DFT-PBEsol gives randomly located nickel vacancy defects (V_Ni) in NiAl (Pm-3m, No. 221) (c = 11.8/100 per lattice site, or 24% relative to Ni sites only) a minimum Ni–Ni nearest-neighbor distance of 2.70 Å, a smallest separation between any nickel atom and its nearest aluminum neighbour of 2.38 Å and a minimum Al–Al nearest-neighbor distance of 2.67 Å.
DFT-PBEsol predicts that antisite mixing between the sublattices of Ni2Al3 (P-3m1, No. 164) (long-range atomic order 0.90, ordered limit 1, random limit 0) has a minimum Ni–Ni nearest-neighbor distance of 2.39 Å, a smallest separation between any nickel atom and its nearest aluminum neighbour of 2.28 Å and a minimum Al–Al nearest-neighbor distance of 2.48 Å.
DFT-PBEsol gives randomly located nickel vacancy defects (V_Ni) in NiSi2 (Fm-3m, No. 225) (c = 2.9/100 per lattice site, or 9% relative to Ni sites only) a minimum Ni–Ni nearest-neighbor distance of 3.69 Å, a smallest separation between any nickel atom and its nearest silicon neighbour of 2.30 Å and a minimum Si–Si nearest-neighbor distance of 2.40 Å.
DFT-PBEsol predicts that randomly distributed substitutional Ni on Al sites in Al3Ni (Pnma, No. 62) (c = 6.2/100 per lattice site, or 8% relative to Al sites only) (remark: the lattice partly rebuilt itself on relaxing; a cell changed shape, which a film might not allow) has a minimum Ni–Ni nearest-neighbor distance of 2.43 Å, a smallest separation between any nickel atom and its nearest aluminum neighbour of 2.28 Å and a minimum Al–Al nearest-neighbor distance of 2.54 Å.